Computed values

Crystal	Symmetry	System	Functional	Remark	E_vac − E_F [eV]
Nb2In5	-	(100)-oriented slab, about 10 Å thick, with Al for the outermost In	mBEEF	-	4.08
AuNiSb	F-43m	(110) surface, 4.2 Å film	r2SCAN	-	4.71
Ir2Sn3	C2/c	(010) facet, 12.0 Å film	HSEsol	-	4.34
Sc3Au2Ga4	C2/m	(001) facet, 21.9 Å film	SG4	-	3.97
Ti2Pd2AlSb	I-42d	(110) facet, 6.4 Å film	r2SCAN	-	4.15
SrPd2InSi	P4/nmm	(100) surface, 8.7 Å film	HISS	-	3.61
Ta5Ru3	P4/mmm	(110) surface, 6.7 Å film	PBEsol	-	4.51
Co8Pt3	C2/m	(100) surface, 11.7 Å film	r2SCAN	-	4.50
Mg2Pt	I4/mcm	(101) facet, 14.7 Å film	r2SCAN	-	3.85
Y3NiIn5	P-62m	(10-10) facet, 19.1 Å film	r2SCAN	-	3.72
Fe2Co5Ge	Pbam	(100) surface, 7.3 Å film	HSE06	doubtful	4.05
RbK3Na2As2	P3m1	(11-20) facet, 8.0 Å film	LDA	doubtful	2.71
Co2Ni3As2	-	(010)-oriented slab, about 11 Å thick (on the ordered crystal's own axes)	LDA	-	4.24
NiHfAs2	-	(100) film, about 10 Å thick (on the ordered crystal's own axes), with Bi for the outermost As	MS-B86bl	-	3.77
CoCu3Sn6	P2_1/c	(001) facet, 18.2 Å film	r²SCAN+rVV10	-	4.39
AuGa	-	(10-10) film, about 10 Å thick, with Pb for the outermost Ga	PBEsol	-	3.79
Y3Au2Zn	-	(110)-oriented slab, about 13 Å thick	HSE06	-	3.45
Fe2Co	Fmmm	(001) surface, 5.9 Å film	LDA	-	4.59
Pt2Al3	P-3m1	(11-20) facet, 6.3 Å film	HSE06	-	4.76
Sn3Te	P4/mmm	(110) facet, 12.3 Å film	LDA	-	4.23
Ni3Sn2	R-3m	(10-11) surface, 4.4 Å film	PBEsol	-	4.53
Ta2Nb5Co6	R-3m	(10-11) surface, 8.4 Å film	PBEsol	-	4.34
Heusler MnFe2Ge	-	(110) facet, 4.0 Å film	LDA	-	3.82
TiTa2Ge2	P4/mbm	(100) surface, 13.4 Å film	PBEsol	-	4.36
HfCoSi	Pnma	(001) facet, 7.0 Å film	r²SCAN+rVV10+SOC	-	3.81
TiNi2Si2	P4/nmm	(100) facet, 5.4 Å film	r2SCAN	-	4.36
Sc5Bi4Se	I4/mmm	(001) surface, 14.6 Å film	PBEsol	-	3.98
SrAu2Cu	R-3m	(10-10) surface, 5.1 Å film	PBEsol	-	3.35
TaNbN	P-3m1	(11-20) surface, 9.3 Å film	mBEEF	-	3.63
VSiTe	P4/nmm	free-standing 2D crystal, 1 layer	rVV10	-	4.62
Nb2CN	P3m1	(11-20) facet, 4.6 Å film	HSE06	-	3.85
Ca5PdAg4	P4/mmm	(101) facet, 3.5 Å film	r2SCAN	-	3.11